Calculated properties

r2SCAN+rVV10 with HSE06 band edges gives TiN(001)/Y2O3(110) an electron barrier of 1.64 eV.

r2SCAN+rVV10 gives P63/mmc NbSe2(0001) on F-43m InP(110) (remark: this method failed a lab check: work of separation) a work of separation of 0.35 J/m².

r2SCAN+rVV10 with HSE06 band edges gives PtSSe on WSeTe (remark: this method failed a lab check: barrier for holes) a hole barrier from the lower sheet into the upper of 1.239 eV.

r2SCAN+rVV10 with HSE06 band edges predicts that cubic MgAl2O4(110) covered by cubic GaAs(110) has a valence offset (film less substrate) of 4.06 eV and a conduction offset (film less substrate) of -1.90 eV.

r2SCAN predicts that Bi on Si(110) has an interface energy of 0.64 J/m².

r2SCAN+rVV10 with HSE06 band edges gives 1L-WSi2N4/1L-SnSb2Te4 an electron barrier from the lower sheet into the upper of 1.397 eV.

r2SCAN+rVV10 predicts that cubic BP(110)/cubic TbNiSb(110) has a work of separation of 2.09 J/m², a shortest distance across of 2.16 Å and an interface dipole of 1.84 eV.

r2SCAN gives a ZrW2 contact on SiGe(001) an interface energy of 0.13 J/m².

r2SCAN with HSE06 band edges gives V4As3 on CdS(10-10) (remark: this method failed its lab check) an electron barrier of 0.16 eV and a hole barrier of 2.00 eV.

r2SCAN+rVV10 with HSE06 band edges predicts that a γ′-Cu3Al(001)/hexagonal AgCoO2(0001) Schottky contact (remark: this method failed a lab check: a barrier's change between two metals on one substrate) has an electron barrier of 1.51 eV and a hole barrier of 1.29 eV.

r2SCAN+rVV10 gives Au(001)/Si2N2O(110) a spacing of 1.99 Å.

r2SCAN+rVV10 predicts that hcp Er(0001)/cubic NiAl(111) has a work of separation of 3.72 J/m², a shortest distance across of 2.47 Å and a contact potential of -1.03 eV.

r2SCAN+rVV10 gives I4/mmm MoSi2(101) on P63/mmc LaSeF(10-10) (remark: this method failed a lab check: work of separation) a work of separation of 0.44 J/m².

r2SCAN+rVV10 with HSE06 band edges predicts that tetragonal PdSe(001) covered by β-ThCl4(001) has a valence offset (film less substrate) of -2.29 eV and a conduction offset (film less substrate) of 1.88 eV.

r2SCAN+rVV10 predicts that Pt3Sn(111)/tetragonal zirconia-structured ZrO2(101) has a spacing of 2.16 Å.

r2SCAN gives N-site S at the interface of TiN(111) with GaN(10-10) (sheet concentration of 0.76×10¹⁴ atoms/cm²) (remark: an idealized interface; this method failed its lab check on Si and Ge) a shift of the electron barrier (doped less clean) of -0.18 eV.

r2SCAN+rVV10 with HSE06 band edges gives tetragonal CsN3(112) covered by tetragonal La2O2Te(103) a valence offset (film less substrate) of 2.58 eV and a conduction offset (film less substrate) of -0.21 eV.

a dielectric-dependent hybrid + SOC predicts that the β-Al0.75In0.5Ga0.75O3/β-Ga1.25Al0.75O3 interface, (−201) orientation, at the in-plane lattice constant of β-Ga2O3 (remark: this method failed a lab check: barrier for holes) has a hole barrier from the first layer into the second of 0.403 eV.

HSE06 + SOC predicts that ZnTe/AlAs0.25Sb0.75 on GaSb(110) (remark: this method failed a lab check: barrier for electrons) has an electron barrier from the first layer into the second of -0.174 eV.

r2SCAN with HSE06 band edges gives a LuSi contact on Si(111) (remark: this method failed its lab check) an electron barrier of 0.41 eV and a hole barrier of 0.71 eV.

r2SCAN with hybrid band edges predicts that an amorphous Nb0.6Si0.4O1.97N0.22 gate dielectric on GaN (remark: a learned potential made the glass) has a hole barrier of 0.986 eV.

r2SCAN+rVV10 gives cubic CoSi2(111)/tetragonal CaMoO4(112) a shortest distance across of 1.70 Å and an interface dipole of 1.03 eV.

dielectric-dependent PBE0 gives an amorphous P2Zr2O9 gate dielectric on GaN (remark: a learned potential made the glass) a theoretical insulator gap of 7.614 eV.

r2SCAN gives TiCu2Al on CdSe(0001) an interface energy of 0.18 J/m².